DFT results

## ordered Mg0.25Cd0.25Zn0.5S (P3m1, No. 156), -2% uniaxial deformation along [0001]
PBE0@PBE results
calculated E_g: 3.38 eV

## TiZr3O8 (Pmm2)
LDA results
crystal density: 5.921 g/cm^3
mean nearest-neighbour distance: 1.999 angstrom
unit-cell parameter a: 3.514 angstrom
lattice constant b: 7.026 angstrom
c lattice constant: 5.107 angstrom
mean distance d_avg of the 8 nearest atoms from the Ti site: 2.138 angstrom

## Li2CuCl3 (P-3m1, No. 164)
PBEsol results
formation energy from the elements: -1.34 eV/atom

## SnSSe, sheet
PBE results
remark: doubtful
electron affinity χ: 5.35 eV

## ordered Zr0.5Ti0.5O2 (P-4m2, No. 115), at p = 8 GPa
rigid-ion Morse (force field) results
volume per atom: 10.6 Å³ per atom

## Pb3STe2 (I4/mmm, No. 139)
r²SCAN results
crystal density: 7.793 g/cm^3
mean nearest-neighbour distance: 3.077 angstrom
unit-cell parameter a: 4.513 angstrom
c lattice constant: 19.02 angstrom
mean distance d_avg of the 6 nearest atoms from the Pb site: 3.188 angstrom

## ordered Ta1.5Nb0.5C (P2_1/m, No. 11)
r²SCAN results
volume per atom: 13.9 Å³ per atom

## AuAlO2 (P4/mmm, No. 123)
PBE results
electronic DOS in a window of about ±0.2 eV centered on the Fermi energy: 0.301 states/eV per atom
average Fermi velocity: 2.165 10⁵ m/s

## moncheite (PtTe2)
r²SCAN results
electronic DOS in a window of about ±0.2 eV centered on the Fermi energy: 0.391 states/eV per atom

## MgS (P6_3mc, No. 186), biaxially strained by -1.5% in the (11-20) plane
PBEsol results
hole conductivity effective mass (directional harmonic mean): 0.681 mₑ
E(ε) − E(0): 2.318 meV atom⁻¹
average in-plane stress (tensile positive): -1.060 GPa

## TiSi (Fm-3m, No. 225)
PBEsol results
electronic DOS in a window of about ±0.2 eV centered on the Fermi energy: 0.301 states/eV per atom
average Fermi velocity: 3.494 10⁵ m/s

## Ba2HfO4 (I4/mmm)
optB88-vdW results
bulk elastic modulus: 114 GPa